Simulation summary

Task: estimate the PBEsol result for K4I3Cl in Pm-3m.
Answer: hole eff. mass (directional harmonic avg.) 1.036 mₑ, Hill shear modulus 6.66 GPa, Hill-averaged Young's modulus 17.06 GPa, largest normal-mode wavenumber at the simulation cell's Brillouin-zone center 126.0 cm^-1, Poisson's ratio ν_H in the Hill approximation 0.281 and longitudinal acoustic velocity (polycrystalline average) 2.733 km/s

Task: estimate the r2SCAN result for rutile-type SiO2.
Answer: hole eff. mass (directional harmonic avg.) 1.237 mₑ

Task: estimate the WC result for cubic AlAs (-2.4% equibiaxial strain in (110)).
Answer: hole eff. mass (directional harmonic avg.) 0.245 mₑ

Task: estimate the PBEsol+D3 result for LiPN2 in I-42d.
Answer: hole eff. mass (directional harmonic avg.) 1.211 mₑ

Task: estimate the r2SCAN result for InB2N3 in No. 156.
Answer: hole eff. mass (directional harmonic avg.) 0.596 mₑ

Q: What does PBE give for ScAlN2 in R3m (-0.5% uniaxial strain along [1-100]) (remark: doubtful)?
A: The hole eff. mass (directional harmonic avg.) is 2.241 mₑ.

Q: What does PBEsol+D3 give for the magnesium zinc selenide MgZnSe2 in No. 156 (+2% equibiaxial strain in (0001))?
A: The hole eff. mass (directional harmonic avg.) is 0.346 mₑ, the strain energy E_s is 5.275 meV/atom and the average in-plane normal stress (+ tensile, − compressive) is 1.750 GPa.

Q: What does PW91 give for the indium aluminum nitride InAlN2 in No. 166 (under +3.38% shear between [1-100] and [0001]) (remark: doubtful)?
A: The hole eff. mass (directional harmonic avg.) is 0.698 mₑ.

Task: estimate the GLLB-SC result for cubic CdS in No. 216 (+2.4% equibiaxial strain in (001)).
Answer: hole eff. mass (directional harmonic avg.) 0.411 mₑ
Measurements on unstrained CdS (phase not stated) find a hole mass of 0.81 m_e (1.7 K, cyclotron resonance).

Q: What does LDA give for Ge2STe in R3m (+1% biaxial strain in the (0001) plane, other dimensions held)?
A: The hole eff. mass (directional harmonic avg.) is 0.249 mₑ.

Task: estimate the PBE result for the copper aluminum indium oxide Cu3AlIn2O6 in No. 12 (remark: doubtful).
Answer: hole eff. mass (directional harmonic avg.) 3.431 mₑ

Q: What does PBEsol give for zinc-blende SiGe (-1% equibiaxial strain in (001))?
A: The hole eff. mass (directional harmonic avg.) is 0.149 mₑ, the Hill shear modulus is 57.90 GPa, the Hill-averaged Young's modulus is 141.8 GPa, the strain energy E_s is 2.069 meV/atom and the average in-plane normal stress (+ tensile, − compressive) is -1.531 GPa.

Task: estimate the r2SCAN result for ZrSiC2 in P63mc.
Answer: hole eff. mass (directional harmonic avg.) 0.726 mₑ

Q: What does PW91 give for cristobalite-like BPO4 (under 1.5 GPa pressure) (remark: doubtful)?
A: The hole eff. mass (directional harmonic avg.) is 3.700 mₑ.

Q: What does r2SCAN give for the calcium lead selenide Ca3PbSe4 in No. 221?
A: The hole eff. mass (directional harmonic avg.) is 0.119 mₑ.

Q: What does PBE+D3(BJ) give for CsK3F4 in Pm-3m (remark: doubtful)?
A: The hole eff. mass (directional harmonic avg.) is 1.429 mₑ.